First-principles data

formula, symmetry, case, method, remark, result
"rutile-structured TiO₂ with Zn-for-Ti and F-for-O substitutions (1 and 2, respectively, per 16-f.u. supercell)", -, "lowest arrangement found, stress-free, space group C2/m, the ideal rutile cell's axes a ≤ b, single domain at 0 K and fixed strain", DFT-LDA, the same calculation in r2SCAN+rVV10 missed its lab check; functionals disagree on whether it's polar; undoped rutile TiO2 comes out much too soft, "smallest principal static dielectric constant εs,min 135; intermediate principal static dielectric constant 163; largest eigenvalue of the static dielectric tensor 342"
SiO₂/Si(110), -, Si atom (bonded to 1 O at 1.65 Å and 3 Si at 2.33 to 2.38 Å; bonded to the added O; 0.8 Å into the Si from the interface) at interstitial O (charge 0; 0.7 Å into the Si from the interface) in a stack, HSE06 ΔSCF, atoms' shifts narrowly missed their lab check; one small model of the interface; the frozen core made Si's shifts 12% too large in test molecules, Si 2p BE shift (zero at the mean line inside defect-free Si) 0.55 eV
gaseous ZnCl(OAc), -, name: (acetato)chlorozinc, binary-encounter-Bethe (BEB) theory on Hartree-Fock orbitals with an ωB97M-V threshold, this method missed its lab check, maximum total electron-impact ionization cross section 12.0 Å²
Ge dangling bond (backed by three O) with added O near the interface of GeO2 on Ge(001), -, 3.6 Å into the amorphous GeO2 from interface 2, r2SCAN meta-GGA, one site in one model; a lower structure may be missing; the passivant also bonds to other atoms; its rebonding leaves an atom further out short of a bond; the same calculation in HSE06 missed its lab check, defect level (+1/0) above EV of germanium 0.04 eV; defect level (0/-1) above EV of germanium 0.22 eV
anatase TiO₂(001) surface hydroxylated with 4.7 singly coordinated (terminal) OH per nm², -, "reaction OH* + H2O2 → OOH* + H2O (surface group's replacement), 1.28 nm² cell", transition-state theory on r2SCAN+rVV10, not checked against measurements; a higher saddle may lie on the way; the products lie above the transition state, "log rate (base 10, s⁻¹ per free site) with the gas at 1 Torr as the initial state, at 200 °C 4.2; log rate (base 10, s⁻¹ per free site) with the gas at 1 Torr as the initial state, at 300 °C 3.6; log rate (base 10, s⁻¹ per free site) with the gas at 1 Torr as the initial state, at 400 °C 3.3; lg(k/s⁻¹), adsorbed state → TS, at 100 °C 6.2; lg(k/s⁻¹), adsorbed state → TS, at 200 °C 7.6; lg(k/s⁻¹), adsorbed state → TS, at 300 °C 8.6"
6-layer stack of BN in Ab Bc Ab Bc Ca Bc stacking, -, "sites lettered from the bottom, anions in capitals", rev-vdW-DF2, not checked against measurements, cell parameter a (kept at the isolated-layer value) 2.509 Å; dipole potential step (upper vacuum relative to lower vacuum) 141.8 mV; out-of-plane 2D polarisation (positive upwards) 1.256 pC/m
the reaction SiICH3* → SiCH3* + I* on Si-terminated HfSi(210) (axes b < c < a), -, -, harmonic transition-state theory on optB88-vdW//rev-vdW-DF2, the same calculation in rev-vdW-DF2 missed its lab check on barriers, "log10(k1/s⁻¹), forward step, T = 200 °C 10.7; log10(k1/s⁻¹), forward step, T = 300 °C 11.0; log10(k1/s⁻¹), forward step, T = 400 °C 11.3; base-10 logarithm of the per-site reverse rate constant in s⁻¹ at 300 °C and unit coverages 11.9"
cubic tantalum(IV) carbide, "Fm-3m, No. 225", "Hf diffusion by exchange with a vacancy, on Ta's site, paired with a vacancy of Ta", r2SCAN meta-GGA, -, hafnium Bader net charge in the minimum-energy state 2.04 e; magnetic moment of Hf in the lowest-energy state 0 Bohr magnetons; defect relaxation volume in the ground state 0.0 Å^3; nearest hafnium-carbon separation in the lowest-energy state 2.26 Å
α-cristobalite SiO2(101) with 4.9 single silanols per nm², -, "band of the O-H stretch of hydrogen-bonded OH bonded to Si (the higher in wavenumber of 2 such; one mode per cell) at the reacting site after the step O-H* + Hf(OiPr)4 → O-Hf(OiPr)3* + iPrOH, 1.6 nm² cell", r2SCAN+rVV10, the product may have lower forms, mean internuclear distance r of the bonds taking part in the stretch 0.977 Å; longitudinal interatomic force constant (Cartesian IFC) of the bond 42.5 eV/Å²; HB length (H...O) 1.94 Å
a-In–Ga–Zn–O with cation ratio In:Ga:Zn = 1:4:1, -, "Ga atom (bonded to 5 O; 3.79 Å from the defect) at an O vacancy (charge 0; the missing O was bonded to 3 In and 1 Ga; nearest metals Ga at 1.6 Å, In at 1.8 Å, In at 2.6 Å, In at 2.7 Å and Ga at 3.2 Å)", r2SCAN meta-GGA, not checked against measurements; a learned potential made the glass; with the core hole its sign may differ, Ga 1s XPS binding energy shift (initial-state approximation) referenced to the mean of all Ga sites in the defect-free film 0.19 eV; initial-state Ga 1s core-level shift (CLS) from the same atom's binding energy in the pristine structure 0.10 eV
(2×1)-reconstructed Ge(100) surface with each dimer atom capped by a single F, -, "etch step (*Ge)2(*GeF)GeF + H(g) → (*Ge)2GeHF + *GeF• (H• breaking the Ge-Ge dimer bond), 1.28 nm² cell", r2SCAN+rVV10, -, change in surface-normal dipole per cell with products adsorbed vs. the pre-reaction surface (outward positive) 0.37 e Å
the gas-phase oxidative addition Rh(Me-amd)(CO)2 + HBr → RhH(Me-amd)Br(CO)2, -, "Me-amd: N,N'-dimethylacetamidinate", PW6B95-D3(BJ)//ωB97X-D3(BJ), the same calculation in ωB97M-V missed its lab check on activation energies, "ΔH‡ (298 K, singlet path, vs. separated reactants) 37.5 kJ/mol"